Computed values

| Formula | Space group | Case | Theory | Remark | Result |
|---|---|---|---|---|---|
| 3C-carborundum | - | migration of the Zn interstitial, path: the lowest for long-range travel, charge +2 | PBEsol | not checked against measurements | lowest eigenvalue of the saddle-point elastic dipole tensor relative to the orientation-averaged ground state (positive for lattice expansion) -6.6 eV; middle eigenvalue of ΔP = P_saddle − ⟨P_ground state⟩, with ⟨ ⟩ the average over orientations (positive for lattice expansion) 5.7 eV; largest principal value of the saddle-point elastic dipole tensor relative to the orientationally averaged ground-state dipole tensor (positive for lattice expansion) 5.7 eV |
| amorphous In-Ga-Zn oxide (In:Ga:Zn = 2:2:1) | - | O atom (bonded to 1 In, 1 Ga and 2 Zn at 1.88 to 2.18 Å), defect-free, quenched sample 2 | LAK on r2SCAN geometries | such values missed their lab check; a learned potential made the glass | ¹⁷O NMR quadrupolar coupling parameter C_Q 2.27 MHz |
| cubic diindium trioxide | - | N at an interstitial site, charge state +2, C1 symmetry | HSE06 at r2SCAN's lattice | - | average distance between the defect N atom and 2 neighboring O atoms 1.331 Å |
| hexagonal AuYSi | P6₃/mmc | cell and coordinates from the r²SCAN meta-GGA | LAK + Boltzmann transport with a constant mean free path | not checked against measurements | Δρ_⊥/ρ_0 (orbital, averaged over three axes, Bλ = 100 T·nm) 1.1 %; Δρ_⊥/ρ_0 (orbital, averaged over three axes, Bλ = 1000 T·nm) 46 %; orbital LMR at B × MFP = 100 T nm (mean of three axes) 0.29 %; orbital LMR at B × MFP = 1000 T nm (mean of three axes) 6.8 % |
| Si₄₄N₆₂H₂₆ supercell representing amorphous SiN:H with 20 at% H | - | reaction Si-N + H2 → Si-H + H-N of one molecule with one Si-N bond, attack on the Si of an SiN4 unit at one 1.88 Å bond chosen for a low saddle point, leaving N shared by 3 Si at 119° and 129° to that bond | transition-state theory on r2SCAN+rVV10 | not checked against measurements; the glass is a bond-switching model; may be several orders of magnitude too high; counted from a lower form of the glass; no tunnelling or back reaction | log10 of the number of reactions per bond per second at 25 °C when equilibrated with the gas at 1 bar -17.0 |
| aqueous cleavage of the Si-N bond of Si(NH2)2(OH)-NHSiH3 (a cluster model of silicon nitride) by NH2OH (by its O) | - | associative pathway, 3 additional explicit waters, etchant concentration 1 mol/L | ωB97M-V/C-PCM//B3LYP-D4 | this method missed its lab check; the change with temperature is unreliable; probably overstates the barrier, as another protonated group would leave first; ωB97M-V's Si-N barriers are far below those from measured etch rates | decadic logarithm of the Eyring–Polanyi rate per bond in s⁻¹ at 80 °C with etchant at 1 mol dm⁻³ -0.5 |
| hydroxylated m-ZrO₂(1̄11) at a bridging OH coverage of 4.5 nm⁻² | - | O atom (bonded to Mo, and to Zr of the surface) of intact adsorbed MoO2Cl2, adsorption density 0.75 nm⁻² | PBEsol ΔSCF on r2SCAN+rVV10 geometries | its lab check passed, but had no case like this; a bond of the surface opens | oxygen 1s ionisation energy referred to the adsorbate-free surface's vacuum level after calibration against a single measured line 535.68 eV; O 1s chemical shift referenced to the substrate's own O 1s line 0.85 eV |
| first transition state in the aqueous cleavage of the Si-N bond of Si(OSiH3)3-NHSiH3 (a cluster model of silicon oxynitride) by F⁻ | - | 3 further explicit waters, etchant at 1 mol/L, associative path; at this point: Si-O forms and H transfer | ωB97M-V/SMD//B3LYP-D4 | - | Si–N(leaving group) Wiberg bond index 0.80; central Si atomic charge (IAO) 1.82 e; q_IAO(leaving N) -1.17 e; Wiberg bond index (WBI) for the incipient Si–O bond 0.25 |
| clean Mo(110) | - | intact adsorbed AlCl3, adsorption density 0.89 nm⁻² | r2SCAN on r2SCAN+rVV10 geometries | at best metastable, as a reacted form is lower | electron work function (EWF) with adsorbate 5.10 eV |
| anatase TiO₂ supercell of 16 formula units with 1 Mg substituting for Ti and 2 F for O | - | most stable configuration found, fully relaxed cell, C2 symmetry | r2SCAN+rVV10 | not checked against measurements | average Mg bond length 1.976 Å; ECoN(Mg) 5.8; average Ti bond length 1.941 Å; ECoN(Ti) 5.9 |
| 0°-aligned MoS₂ homobilayer with a lateral offset midway between those of AbA BcB and AbA CaC stacking | - | anion sites in capitals, lowest plane first, at a biaxial strain of -4% | rev-vdW-DF2 | not checked against measurements; sensitive to the choice of valence shells | total energy relative to the AbA BcB configuration 13.51 meV per unit cell; interlayer gap Δz between the interfacial atomic planes 3.193 Å |
| amorphous Ga-Zn-O with Ga:Zn = 1:2 | - | O atom (bonded to 1 Ga and 3 Zn; 3.45 Å from the defect) at interstitial H (charge -1; as a hydroxyl; nearest metals Zn at 2.5 Å, Zn at 2.7 Å, Zn at 2.8 Å, Ga at 2.9 Å and Ga at 3.0 Å) | r2SCAN | not checked against measurements; a learned potential made the glass; it may ionize in a larger cell; metals trap two of the electrons, and in HSE06 such forms are almost never as stable as charge +1; without the cell's charged background, about 0.2 eV higher per unit of positive charge; with the core hole its sign may differ | initial-state ΔBE(O 1s) vs. the O mean in the defect-free film -0.48 eV; initial-state O 1s core-level binding energy shift relative to the same atom in the defect-free structure -0.48 eV |
| RuCp2 adsorbed on Si(100)-(2×1), with one NH2 and one H on each dimer, and every NH2 on the same side of the row | - | 0.85 intact molecules per nm² | r2SCAN+rVV10 | - | shortest non-bonded adsorbate Ru to surface H distance 2.74 Å; largest change in Ru–C bond distance upon adsorption 0.019 Å |
| zinc monoxide | - | In–N defect pair (In(Zn)–N(O)), charge 0, atom: N with 3 Zn at 1.93 Å and 1 In at 2.04 Å, part of the defect | HSE06 ΔSCF on r2SCAN geometries | such values missed their lab check | N 1s BE shift referenced to the nitrogen-on-oxygen defect with charge -1 1.02 eV |
| SiO₂ on Si₀.₇₅Ge₀.₂₅(001) coherently strained to Si | - | Si dangling bond (backed by two Si and one Ge, a centre of the Pb family) near the interface, 0.9 Å into the Si0.75Ge0.25 from interface 1, total charge +1, reaction: Si-H + H in a bond of the channel → bare Si + H2 | HISS | one path at one site in one model; the reactants have a lower arrangement; the same calculation in HSE06 missed its lab check | initial-state energy relative to an isolated neutral dangling bond, gas-phase H₂ and a hole at the valence-band maximum of Si₀.₇₅Ge₀.₂₅ -0.25 eV |
| an isolated pair of neutral K and Ta atoms | - | lowest electronic state found, spin-unrestricted | scalar-relativistic r2SCAN | - | number of excess majority-spin electrons at a distance of 0.3 Å 2; number of excess majority-spin electrons at a distance of 0.35 Å 2; number of excess majority-spin electrons at a distance of 0.4 Å 2; number of excess majority-spin electrons at a distance of 0.45 Å 2; number of excess majority-spin electrons at a distance of 0.5 Å 2; number of excess majority-spin electrons at a distance of 0.6 Å 2 |
| amorphous In-Ga-O with In:Ga = 1:5 | - | O atom (neighbours Ga at 1.87 Å (which has 4 O), Ga at 1.87 Å (4 O), Ga at 1.92 Å (3 O); 3.24 Å from the defect) at an O vacancy (charge +1; the missing O was bonded to 3 Ga; nearest metals Ga at 1.7 Å, Ga at 2.7 Å, Ga at 2.7 Å, Ga at 3.2 Å and Ga at 3.3 Å) | HSE06 on r2SCAN geometries | a learned potential made the glass; this form is never the stable one in HSE06 | spin-up minus spin-down s-electron count in the atomic PAW sphere 0.008 electrons; spin-up minus spin-down p occupancy of the atom's PAW sphere 0.039 electrons |
| the gas-phase reaction HfCpCl3 + SiF(OSiH3)3 → HfCpCl2F + SiCl(OSiH3)3 | - | second reactant: a molecular model of a fluoride; surface modeled: silica | PW6B95-D3(BJ)//ωB97X-D3(BJ) | not checked against measurements; the saddle lies below the separated products; another of the model's groups binds in the highest saddle, which may lie too low | enthalpic barrier at 298 K from infinitely separated reactants along the singlet reaction path 35.5 kJ mol⁻¹ |
| amorphous SiO2 on amorphous InGaZnO4 | - | O atom (bonded to 1 Si at 1.59 Å and 1 In at 2.00 Å with an angle of 144°; 2.6 Å from the defect's centre; 1.1 Å into the amorphous SiO2 from the interface) at an O vacancy (charge +2; 1.3 Å into the amorphous InGaZnO4 from the interface) in a stack | r2SCAN ΔSCF on HSE06 geometries | atoms' shifts narrowly missed their lab check; one small model of the interface; includes a wider rearrangement of the stack; atoms move off their sites; not converged with the cell's size | O 1s core-level shift relative to the same atom in the defect-free structure 0.89 eV |
| cubic germanium | Fd3̄m | 30° partial dislocation of Shockley type, Burgers vector 1/6⟨112⟩, line along ⟨110⟩, glide plane (111), core structure: glide set, with its core atoms paired along the line, dipole array with cores 19 Å apart | HSE06 on r2SCAN geometries | this method missed its lab check | HOMO position above bulk E_v, bulk bandgap 0.77 eV 0.11 eV; E_LUMO − E_VBM(bulk) (bulk E_g = 0.77 eV) 0.61 eV |
| gaseous SnH3Et | - | name: ethyltrihydridotin | ωB97X-D3(BJ) | - | tin–hydrogen distance (centre to ligand) 1.706 Å; tin–carbon distance (centre to ligand) 2.138 Å; θ_min(C–Sn–H) 109 deg; largest carbon–tin–hydrogen bond angle 111 deg; ∠H–Sn–H 109 deg |
| 6.25% Si-substituted monoclinic HfO₂, P21/c, with dopant layers occupying successive neighbouring cation planes perpendicular to c of the polar phase | - | no external stress, supercell composition Hf₃₀Si₂O₆₄ | r2SCAN+rVV10 | not checked against measurements | tr(ε_∞)/3 4.49 |
| oxidative addition step Rh(acac)(CO) (g) + HCl (g) → RhH(acac)Cl(CO) (g) | - | acac: acetylacetonate | ωB97X-D3(BJ) | - | Cl···H distance for the cleaved bond in the product 2.75 Å; Mayer bond index for the cleaved Cl-H bond in the product 0.00; distance between the newly bonded Rh and Cl atoms in the product 2.28 Å; Mayer bond index for the Rh-Cl bond formed in the product 0.95; distance between the newly bonded Rh and H atoms in the product 1.49 Å; Mayer bond index for the Rh-H bond formed in the product 0.97 |
| (113) TB in NiSi (MnP structure) | - | - | PBEsol + Landauer transport | the same calculation in r2SCAN missed its lab check on pure metals' clean boundaries | RA 2.08 fΩ m²; average reflection probability R 54.3 %; areal Landauer conductance 0.2613 ×10¹⁵ S/m² |